Calculated properties

exit-channel complex of the protolysis NbHF4(g) + H2(g) → NbH2F3(g) + HF(g), 2S+1 = 1 / ωB97X-D3(BJ) / S − S(separated reactants) at 298 K and 1 bar: -90.5 J/(mol K) / Hirshfeld partial charge summed over the first reactant's atoms: -0.12 e